Q: What does HSE06+D3(BJ) give for an O dangling bond backed by one Hf near the amorphous HfO2/monolayer WSe2 interface (1.2 Å into the amorphous HfO2 from interface 1, total charge 0, reaction: O-H + H′2 → O-H′ + HH′) (remark: one path at one site in one model; more than one step, with one saddle converged; not checked against measurements)?
A: The energy of the transition state relative to the neutral passivated site alone and H2 in the gas is 0.58 eV.

Task: estimate the DFT-r2SCAN result for a near-interface Al dangling bond with three N back bonds for Si3N4 on polar-oriented Al0.25Ga0.75N (0.7 Å into the Al0.25Ga0.75N from interface 1, the metal face, (0001), of Al0.25Ga0.75N against Si3N4, total charge 0, reaction: Al-H + H′2 → Al-H′ + HH′) (remark: one path at one site in one model; more than one step, with one saddle converged; not checked against measurements).
Answer: energy of the transition state relative to the neutral passivated site alone and H2 in the gas 1.74 eV

Q: What does r2SCAN+rVV10 give for a two-Si-backed N dangling-bond trap near Si3N4 on polar-face GaN (2.4 Å into the amorphous Si3N4 from interface 2, the N face, (000-1), of GaN against Si3N4, total charge 0, reaction: N-H + H′2 → N-H′ + HH′) (remark: one path at one site in one model; an end point may not be fully relaxed; more than one step, with one saddle converged; not checked against measurements)?
A: The energy of the transition state relative to the neutral passivated site alone and H2 in the gas is 1.41 eV.